{"formula": "rhombohedral ordered Mg0.5Cd0.5Se", "sg": "R-3m, #166", "case": "(11-20) facet, 3.9 Å film", "xc": "PBEsol", "E_vac − E_VBM [eV]": 5.31}
{"formula": "monoclinic Bi2TeSSe", "sg": "Pm, #6", "xc": "PBE+D3(BJ)", "ΔEf [eV per atom]": -0.34}
{"formula": "W2S3O3", "sg": "Fmmm", "xc": "WC", "mean density of states in a window of roughly ±0.4 eV centred on EF [states/eV per atom]": 0.315}
{"formula": "monoclinic HgCd5S3Te3", "sg": "Pm, #6", "xc": "mBJ", "electron effective mass m* [m₀]": 0.17}
{"formula": "HfCoNiSi2", "sg": "I-4m2", "case": "(100) surface, 3.7 Å film", "xc": "PBE", "γ_surf [J m-2]": 2.08}
{"formula": "rhombohedral antimony(III) telluride (Sb2Te3)", "sg": "R-3m, #166", "case": "nanosheet, 3 layers", "xc": "PET-OMat-S+D3(BJ) (machine-learned potential)", "energy of cleavage [J m-2]": 0.39}
{"formula": "C49 zirconium disilicide", "case": "(001) facet, 7.3 Å film", "xc": "PBEsol", "average nearest-neighbour interatomic distance [Å]": 2.512, "separation of the film's two opposite outermost atomic planes [Å]": 5.698, "smallest interatomic separation [Å]": 2.384}
{"formula": "Ta3Al5", "sg": "P4/mmm", "case": "Si substituting for Al (next to 6 Al and 6 Ta), 1 in 20", "xc": "PET-OMAD-S (machine-learned potential)", "energy of substitution [eV]": 0.09}
{"formula": "orthorhombic Sn2TlHf4", "sg": "Cmmm, #65", "xc": "PET-OMat-S (machine-learned potential)", "GH [GPa]": 51.25, "isotropic Young's modulus in the Voigt–Reuss–Hill (VRH) scheme [GPa]": 132.0, "highest zone-center phonon frequency of the computed cell [cm-1]": 227.5, "alloy formation enthalpy from the P6/mmm parent compounds Hf4Tl3 and Hf4Sn3 [meV atom⁻¹]": -11.65}
{"formula": "monoclinic Cu7InO4", "sg": "P2/m, #10", "xc": "PBEsol", "theoretical highest occupied to lowest unoccupied eigenvalue gap [eV]": 0.000}
{"formula": "HfSiC2", "sg": "P3m1", "case": "neutral C-on-Si antisite (site 2 of 3), 36-atom cell", "xc": "PBE", "theoretical largest gap near EF [eV]": 0.535, "theoretical highest occupied to lowest unoccupied eigenvalue gap [eV]": 0.535}
{"formula": "trigonal ordered Cd0.5Hg0.5Te", "sg": "P3m1, #156", "case": "(11-20) facet, 4.6 Å film", "xc": "PBE+D3(BJ)", "conduction band minimum below the vacuum level [eV]": 2.96}